Simulation summary

DFT (r2SCAN) run on orthorhombic HfV3O8 [Pmmm, No. 47] finished: density of electronic states g(E) within roughly 0.4 eV on either side of the Fermi level = 0.281 states/eV per atom, spin polarization near EF = 99.74 %, maximum local spin moment = 0.988 μ_B